Calculated properties

[r2SCAN] amorphous indium gallium zinc oxide with an atomic ratio of In:Ga:Zn = 1:3:6, O atom (bonded to 1 In, 1 Ga and 2 Zn; 3.96 Å from the defect) at interstitial H (charge -1; as H on metal; nearest metals Zn at 1.7 Å, In at 1.9 Å, Zn at 2.8 Å, Zn at 2.9 Å and Zn at 3.2 Å) (remark: not checked against measurements; a learned potential made the glass; usually not the lowest form at this charge; without the cell's charged background, about 0.2 eV higher per unit of positive charge; with the core hole its sign may differ): initial-state O 1s core-level binding energy shift relative to the O average in the defect-free film = -0.56 eV, O 1s binding energy shift in the initial-state approximation, relative to the same atom without the defect = -0.10 eV
[r2SCAN] amorphous indium gallium zinc oxide with an atomic ratio of In:Ga:Zn = 4:2:3, O atom (bonded to 2 In, 1 Ga and 1 Zn; 2.60 Å from the defect) at interstitial H (charge -1; as H on metal; nearest metals In at 1.8 Å, Zn at 1.8 Å, Ga at 2.8 Å, In at 2.9 Å and Zn at 3.0 Å) (remark: not checked against measurements; a learned potential made the glass; usually not the lowest form at this charge; without the cell's charged background, about 0.2 eV higher per unit of positive charge; with the core hole its sign may differ): initial-state O 1s core-level binding energy shift relative to the O average in the defect-free film = -0.19 eV, O 1s binding energy shift in the initial-state approximation, relative to the same atom without the defect = -0.12 eV
[r2SCAN] indium zinc oxide (amorphous, 1 In per 1 Zn), O atom (neighbours Zn at 1.96 Å (which has 4 O), Zn at 1.98 Å (4 O), In at 2.17 Å (5 O), In at 2.35 Å (6 O); 2.43 Å from the defect) at interstitial H (charge -1; as H on metal; nearest metals Zn at 1.6 Å, In at 1.9 Å, Zn at 2.4 Å, Zn at 2.7 Å and In at 2.8 Å) (remark: not checked against measurements; a learned potential made the glass; usually not the lowest form at this charge; without the cell's charged background, about 0.2 eV higher per unit of positive charge; with the core hole its sign may differ): initial-state O 1s core-level binding energy shift relative to the O average in the defect-free film = -0.08 eV, O 1s binding energy shift in the initial-state approximation, relative to the same atom without the defect = -0.50 eV
[r2SCAN] a-InGaZnO4, O atom (bonded to 1 In, 1 Ga and 1 Zn; 2.52 Å from the defect) at interstitial H (charge +1; as a hydroxyl; nearest metals Ga at 2.3 Å, Zn at 2.5 Å, Zn at 2.5 Å, In at 2.6 Å and Zn at 2.7 Å) (remark: not checked against measurements; a learned potential made the glass; without the cell's charged background, about 0.2 eV higher per unit of positive charge; with the core hole its sign may differ): initial-state O 1s core-level binding energy shift relative to the O average in the defect-free film = 0.22 eV, O 1s binding energy shift in the initial-state approximation, relative to the same atom without the defect = 0.25 eV
[r2SCAN] amorphous Ga2O3, O atom (bonded to 3 Ga; 2.55 Å from the defect) at an O vacancy holding one H (charge -1; as H on metal; the missing O was bonded to 3 Ga; nearest metals Ga at 1.6 Å, Ga at 1.6 Å, Ga at 2.1 Å, Ga at 3.3 Å and Ga at 3.4 Å) (remark: not checked against measurements; a learned potential made the glass; metals trap two of the electrons, and in HSE06 such forms are almost never as stable as charge +1; without the cell's charged background, about 0.2 eV higher per unit of positive charge; with the core hole its sign may differ): initial-state O 1s core-level binding energy shift relative to the O average in the defect-free film = -0.64 eV, O 1s binding energy shift in the initial-state approximation, relative to the same atom without the defect = -0.22 eV
[r2SCAN] gallium zinc oxide (amorphous, 1 Ga per 2 Zn), O atom (bonded to 1 Ga and 2 Zn; to 1 Ga and 3 Zn without the defect; 3.19 Å from the defect) at an O vacancy holding two H (charge 0; as two H on metals; the missing O was bonded to 2 Ga and 1 Zn; nearest metals Ga at 1.8 Å, Zn at 2.0 Å, Zn at 2.5 Å, Zn at 2.6 Å and Zn at 3.5 Å) (remark: not checked against measurements; a learned potential made the glass; includes a lasting rearrangement of the glass; with the core hole its sign may differ): initial-state O 1s core-level binding energy shift relative to the O average in the defect-free film = -0.47 eV, O 1s binding energy shift in the initial-state approximation, relative to the same atom without the defect = -0.39 eV
[r2SCAN] gallium zinc oxide (amorphous, 5 Ga per 1 Zn), O atom (bonded to 3 Ga; 3.89 Å from the defect) at interstitial H (charge +1; as a hydroxyl; nearest metals Ga at 2.3 Å, Ga at 2.4 Å, Zn at 2.4 Å, Ga at 2.7 Å and Ga at 2.8 Å) (remark: not checked against measurements; a learned potential made the glass; without the cell's charged background, about 0.2 eV higher per unit of positive charge; with the core hole its sign may differ): initial-state O 1s core-level binding energy shift relative to the O average in the defect-free film = 0.39 eV, O 1s binding energy shift in the initial-state approximation, relative to the same atom without the defect = -0.09 eV
[r2SCAN] amorphous indium gallium zinc oxide with an atomic ratio of In:Ga:Zn = 2:1:1, O atom (bonded to 4 In; 3.06 Å from the defect) at an O vacancy (charge 0; the missing O was bonded to 3 In; nearest metals In at 1.7 Å, In at 1.9 Å, In at 2.3 Å, In at 3.1 Å and Ga at 3.3 Å) (remark: not checked against measurements; a learned potential made the glass; with the core hole its sign may differ): initial-state O 1s core-level binding energy shift relative to the O average in the defect-free film = -0.20 eV, O 1s binding energy shift in the initial-state approximation, relative to the same atom without the defect = 0.03 eV
[r2SCAN] amorphous indium gallium zinc oxide with an atomic ratio of In:Ga:Zn = 1:2:1, O atom (neighbours Ga at 1.89 Å (which has 4 O), Ga at 1.92 Å (3 O), Ga at 1.98 Å (5 O); 2.08 Å from the defect) at an O vacancy holding one H (charge -1; as H on metal; the missing O was bonded to 3 Ga; nearest metals Ga at 1.4 Å, Zn at 2.0 Å, Ga at 2.3 Å, Zn at 3.0 Å and Ga at 3.2 Å) (remark: not checked against measurements; a learned potential made the glass; metals trap two of the electrons, and in HSE06 such forms are almost never as stable as charge +1; without the cell's charged background, about 0.2 eV higher per unit of positive charge; with the core hole its sign may differ): initial-state O 1s core-level binding energy shift relative to the O average in the defect-free film = 0.44 eV, O 1s binding energy shift in the initial-state approximation, relative to the same atom without the defect = 0.65 eV
[r2SCAN] amorphous In-Ga-Zn oxide (In:Ga:Zn = 3:1:1), O atom (bonded to 3 In and 1 Zn; 3.21 Å from the defect) at an O vacancy holding one H (charge +1; as H on metal; the missing O was bonded to 3 In; nearest metals In at 2.0 Å, In at 2.1 Å, In at 2.2 Å, In at 3.2 Å and Ga at 3.6 Å) (remark: not checked against measurements; a learned potential made the glass; without the cell's charged background, about 0.2 eV higher per unit of positive charge; with the core hole its sign may differ): initial-state O 1s core-level binding energy shift relative to the O average in the defect-free film = -0.13 eV, O 1s binding energy shift in the initial-state approximation, relative to the same atom without the defect = 0.20 eV
[r2SCAN] amorphous indium gallium zinc oxide with an atomic ratio of In:Ga:Zn = 1:4:1, O atom (bonded to 1 In and 2 Ga; 3.33 Å from the defect) at an O vacancy (charge 0; the missing O was bonded to 1 In and 2 Ga; nearest metals Ga at 1.6 Å, Ga at 1.7 Å, In at 2.0 Å, Ga at 3.0 Å and Ga at 3.3 Å) (remark: not checked against measurements; a learned potential made the glass; with the core hole its sign may differ): initial-state O 1s core-level binding energy shift relative to the O average in the defect-free film = -0.01 eV, O 1s binding energy shift in the initial-state approximation, relative to the same atom without the defect = 0.00 eV
[r2SCAN] gallium zinc oxide (amorphous, 1 Ga per 5 Zn), O atom (of a hydroxyl; neighbours Ga at 1.93 Å (which has 4 O), Zn at 2.12 Å (4 O), Zn at 2.37 Å (3 O); H at 0.979 Å; 0.98 Å from the defect) at interstitial H (charge -1; as a hydroxyl; nearest metals Zn at 2.3 Å, Zn at 2.4 Å, Ga at 2.5 Å, Zn at 2.5 Å and Zn at 2.6 Å) (remark: not checked against measurements; a learned potential made the glass; it may ionize in a larger cell; metals trap two of the electrons, and in HSE06 such forms are almost never as stable as charge +1; includes a lasting rearrangement of the glass; without the cell's charged background, about 0.2 eV higher per unit of positive charge; with the core hole its sign may differ): initial-state O 1s core-level binding energy shift relative to the O average in the defect-free film = 0.87 eV, O 1s binding energy shift in the initial-state approximation, relative to the same atom without the defect = 1.07 eV
[r2SCAN] indium gallium oxide (amorphous, 2 In per 1 Ga), O atom (bonded to 2 In and 1 Ga; 2.86 Å from the defect) at interstitial H (charge +1; as a hydroxyl; nearest metals Ga at 2.5 Å, Ga at 2.6 Å, In at 2.7 Å, In at 2.8 Å and In at 2.9 Å) (remark: not checked against measurements; a learned potential made the glass; without the cell's charged background, about 0.2 eV higher per unit of positive charge; with the core hole its sign may differ): initial-state O 1s core-level binding energy shift relative to the O average in the defect-free film = -0.46 eV, O 1s binding energy shift in the initial-state approximation, relative to the same atom without the defect = -0.10 eV
[r2SCAN] indium zinc oxide (amorphous, 5 In per 1 Zn), O atom (bonded to 3 In and 1 Zn; 2.81 Å from the defect) (the higher in shift of 2 such) at an O vacancy holding one H (charge +1; as H on metal; the missing O was bonded to 4 In; nearest metals In at 2.2 Å, In at 2.3 Å, In at 2.5 Å, In at 2.7 Å and Zn at 2.9 Å) (remark: not checked against measurements; a learned potential made the glass; without the cell's charged background, about 0.2 eV higher per unit of positive charge; with the core hole its sign may differ): initial-state O 1s core-level binding energy shift relative to the O average in the defect-free film = 0.45 eV, O 1s binding energy shift in the initial-state approximation, relative to the same atom without the defect = 0.07 eV
[r2SCAN] amorphous indium gallium zinc oxide with an atomic ratio of In:Ga:Zn = 10:1:1, O atom (bonded to 4 In; 2.50 Å from the defect) at an O vacancy (charge +2; the missing O was bonded to 4 In; nearest metals In at 2.1 Å, In at 2.3 Å, In at 2.7 Å, In at 2.9 Å and In at 3.2 Å) (remark: not checked against measurements; a learned potential made the glass; without the cell's charged background, about 0.2 eV higher per unit of positive charge; with the core hole its sign may differ): initial-state O 1s core-level binding energy shift relative to the O average in the defect-free film = 0.81 eV, O 1s binding energy shift in the initial-state approximation, relative to the same atom without the defect = 0.60 eV
[r2SCAN] gallium zinc oxide (amorphous, 2 Ga per 1 Zn), O atom (bonded to 2 Ga and 1 Zn; 3.22 Å from the defect) at an O vacancy holding two H (charge +2; as one H on metal and a hydroxyl; the missing O was bonded to 3 Ga; nearest metals Ga at 1.6 Å, Ga at 2.0 Å, Ga at 2.3 Å, Zn at 3.1 Å and Ga at 3.2 Å) (remark: not checked against measurements; a learned potential made the glass; without the cell's charged background, about 0.2 eV higher per unit of positive charge; with the core hole its sign may differ): initial-state O 1s core-level binding energy shift relative to the O average in the defect-free film = 0.54 eV, O 1s binding energy shift in the initial-state approximation, relative to the same atom without the defect = 0.38 eV
[r2SCAN] amorphous indium gallium zinc oxide with an atomic ratio of In:Ga:Zn = 2:2:1, O atom (bonded to 1 Ga and 2 Zn; 3.35 Å from the defect) at interstitial H (charge +1; as a hydroxyl; nearest metals Ga at 2.5 Å, Zn at 2.6 Å, In at 2.8 Å, In at 2.8 Å and In at 3.0 Å) (remark: not checked against measurements; a learned potential made the glass; without the cell's charged background, about 0.2 eV higher per unit of positive charge; with the core hole its sign may differ): initial-state O 1s core-level binding energy shift relative to the O average in the defect-free film = 0.28 eV, O 1s binding energy shift in the initial-state approximation, relative to the same atom without the defect = 0.36 eV
[r2SCAN] indium gallium oxide (amorphous, 1 In per 1 Ga), O atom (bonded to 2 In and 1 Ga; 2.37 Å from the defect) at interstitial H (charge -1; as a hydroxyl; nearest metals In at 2.4 Å, Ga at 2.5 Å, In at 2.5 Å, In at 2.7 Å and Ga at 3.0 Å) (remark: not checked against measurements; a learned potential made the glass; metals trap two of the electrons, and in HSE06 such forms are almost never as stable as charge +1; includes a lasting rearrangement of the glass; without the cell's charged background, about 0.2 eV higher per unit of positive charge; with the core hole its sign may differ): initial-state O 1s core-level binding energy shift relative to the O average in the defect-free film = -0.59 eV, O 1s binding energy shift in the initial-state approximation, relative to the same atom without the defect = -0.36 eV
[r2SCAN] amorphous In-Ga-Zn oxide (In:Ga:Zn = 1:1:4), O atom (bonded to 1 In, 1 Ga and 1 Zn; 3.55 Å from the defect) at an O vacancy holding one H (charge +1; as H on metal; the missing O was bonded to 1 Ga and 2 Zn; nearest metals Zn at 1.9 Å, Ga at 1.9 Å, Zn at 2.3 Å, Zn at 3.5 Å and In at 3.6 Å) (remark: not checked against measurements; a learned potential made the glass; without the cell's charged background, about 0.2 eV higher per unit of positive charge; with the core hole its sign may differ): initial-state O 1s core-level binding energy shift relative to the O average in the defect-free film = -0.16 eV, O 1s binding energy shift in the initial-state approximation, relative to the same atom without the defect = 0.04 eV
[r2SCAN] amorphous indium gallium zinc oxide with an atomic ratio of In:Ga:Zn = 5:1:3, O atom (bonded to 3 In and 1 Ga; 3.19 Å from the defect) at interstitial H (charge -1; as H on metal; nearest metals In at 1.8 Å, Ga at 2.0 Å, Ga at 2.6 Å, Zn at 2.8 Å and In at 3.4 Å) (remark: not checked against measurements; a learned potential made the glass; usually not the lowest form at this charge; without the cell's charged background, about 0.2 eV higher per unit of positive charge; with the core hole its sign may differ): initial-state O 1s core-level binding energy shift relative to the O average in the defect-free film = -0.15 eV, O 1s binding energy shift in the initial-state approximation, relative to the same atom without the defect = 0.16 eV
[r2SCAN] amorphous In-Ga oxide (In:Ga = 3:1), O atom (bonded to 2 In and 1 Ga; 3.09 Å from the defect) at interstitial H (charge -1; as H on metal; nearest metals Ga at 1.5 Å, Ga at 3.0 Å, In at 3.0 Å, Ga at 3.1 Å and Ga at 3.2 Å) (remark: not checked against measurements; a learned potential made the glass; usually not the lowest form at this charge; without the cell's charged background, about 0.2 eV higher per unit of positive charge; with the core hole its sign may differ): initial-state O 1s core-level binding energy shift relative to the O average in the defect-free film = 0.11 eV, O 1s binding energy shift in the initial-state approximation, relative to the same atom without the defect = 0.00 eV
[r2SCAN] amorphous In-Zn oxide (In:Zn = 1:3), O atom (bonded to 2 In and 2 Zn; 3.05 Å from the defect) (the higher in shift of 2 such) at an O vacancy holding one H (charge +1; as H on metal; the missing O was bonded to 1 In and 3 Zn; nearest metals Zn at 2.0 Å, Zn at 2.0 Å, In at 2.4 Å, Zn at 2.4 Å and Zn at 3.2 Å) (remark: not checked against measurements; a learned potential made the glass; without the cell's charged background, about 0.2 eV higher per unit of positive charge; with the core hole its sign may differ): initial-state O 1s core-level binding energy shift relative to the O average in the defect-free film = -0.05 eV, O 1s binding energy shift in the initial-state approximation, relative to the same atom without the defect = -0.04 eV
[r2SCAN] amorphous indium gallium zinc oxide with an atomic ratio of In:Ga:Zn = 1:1:2, O atom (neighbours Zn at 2.03 Å (which has 3 O), In at 2.11 Å (4 O), In at 2.19 Å (6 O), In at 2.25 Å (6 O); 2.56 Å from the defect) at interstitial H (charge -1; as H on metal; nearest metals Zn at 1.7 Å, In at 2.0 Å, Zn at 2.5 Å, Ga at 3.1 Å and Zn at 3.1 Å) (remark: not checked against measurements; a learned potential made the glass; usually not the lowest form at this charge; without the cell's charged background, about 0.2 eV higher per unit of positive charge; with the core hole its sign may differ): initial-state O 1s core-level binding energy shift relative to the O average in the defect-free film = -0.04 eV, O 1s binding energy shift in the initial-state approximation, relative to the same atom without the defect = -0.64 eV
[r2SCAN] amorphous indium gallium zinc oxide with an atomic ratio of In:Ga:Zn = 1:3:2, O atom (bonded to 2 In and 1 Ga; 3.90 Å from the defect) at interstitial H (charge +1; as a hydroxyl; nearest metals Zn at 2.4 Å, Zn at 2.5 Å, In at 2.6 Å, Zn at 2.7 Å and Zn at 3.0 Å) (remark: not checked against measurements; a learned potential made the glass; without the cell's charged background, about 0.2 eV higher per unit of positive charge; with the core hole its sign may differ): initial-state O 1s core-level binding energy shift relative to the O average in the defect-free film = -0.24 eV, O 1s binding energy shift in the initial-state approximation, relative to the same atom without the defect = 0.18 eV
[r2SCAN] amorphous In-Zn oxide (In:Zn = 1:2), O atom (bonded to 2 In and 2 Zn; 3.51 Å from the defect) at an O vacancy (charge 0; the missing O was bonded to 2 In and 2 Zn; nearest metals In at 2.0 Å, Zn at 2.0 Å, Zn at 2.1 Å, In at 2.4 Å and Zn at 3.4 Å) (remark: not checked against measurements; a learned potential made the glass; it may ionize in a larger cell; with the core hole its sign may differ): initial-state O 1s core-level binding energy shift relative to the O average in the defect-free film = -0.16 eV, O 1s binding energy shift in the initial-state approximation, relative to the same atom without the defect = 0.14 eV
[r2SCAN] amorphous indium gallium zinc oxide with an atomic ratio of In:Ga:Zn = 5:1:6, O atom (bonded to 1 Ga and 3 Zn; 2.48 Å from the defect) at an O vacancy (charge +2; the missing O was bonded to 2 In and 1 Ga; nearest metals In at 2.2 Å, Ga at 2.5 Å, Zn at 3.2 Å, Zn at 3.3 Å and In at 3.3 Å) (remark: not checked against measurements; a learned potential made the glass; includes a lasting rearrangement of the glass; without the cell's charged background, about 0.2 eV higher per unit of positive charge; with the core hole its sign may differ): initial-state O 1s core-level binding energy shift relative to the O average in the defect-free film = 0.12 eV, O 1s binding energy shift in the initial-state approximation, relative to the same atom without the defect = -0.16 eV